Simulation summary

Formula; Space group; System; lab value; Theory; Remark; Result
AlB2-type HfB2; P6/mmm; -; band gap 0 eV (a metal, no gap); DFT (PBEsol); -; calculated band gap 0.00 eV
ordered CuIn0.5Al0.5STe0.5Se0.5; No. 1; (1+1) SL; -; DFT (PBEsol); -; formation energy -0.50 eV/atom
Zr4Ta2BiSb; P4/mmm; 2 + 2 superlattice; -; DFT (r2SCAN); -; density of states within about 0.4 eV of the Fermi level 0.622 states/eV per atom
AgAuIn4; P4/nbm; 1 + 1 superlattice; -; r²SCAN-L; doubtful: it includes the strain energy of another functional's geometry; formation energy -0.10 eV/atom
Ta2Co3Ru; No. 166; -; -; RPA@r²SCAN; doubtful: it includes the strain energy of another functional's geometry; formation energy -0.14 eV/atom
Rb2CuAuC4; No. 123; (1+1) SL; -; DFT (PBEsol); -; bulk modulus 35 GPa
Rh8CuNi; No. 129; (2+2) SL; -; MACE-MPA-0 (machine-learned potential); -; bulk modulus 240 GPa
ordered Mo0.5W0.5; No. 129; (2+2) SL; -; DFT (r2SCAN); -; "density 14.73 g/cm³; mean distance to the nearest neighbour 2.734 Å; lattice constant a 3.159 Å; lattice constant c 6.319 Å; mean distance from W to its 8 nearest neighbours 2.738 Å; mean distance from Mo to its 8 nearest neighbours 2.734 Å"